Computed values

r2SCAN gives the (1 1 4) facet of BaMg2Sn2 in P4/nmm (remark: perhaps lowered by a distortion) a γ_surf of 0.66 J m-2. r2SCAN gives the (1 0 3) facet of ordered CaHg0.5Zn0.5S2 in I-42m a γ_surf of 0.45 J m-2. r2SCAN predicts that the (2 1 0) facet of ordered AgBTe1.5Se0.5 in C2 has a γ_surf of 0.26 J m-2. r2SCAN+rVV10 predicts that the (01-18) facet of Y4As3 in R-3m has a γ_surf of 0.90 J m-2. r2SCAN+rVV10 predicts that the (0 0 1) facet of K3In4Bi4 in C2/m has a γ_surf of 0.25 J m-2. r2SCAN gives the (1 1 2) facet of Ni2MnGa in I4/mmm a γ_surf of 1.68 J m-2. r2SCAN predicts that the (1 0 1) facet of SrRuSi2 in P21/m has a γ_surf of 1.21 J m-2. r2SCAN predicts that the (0001) facet of TbCd3 in P63/mmc has a γ_surf of 0.88 J m-2.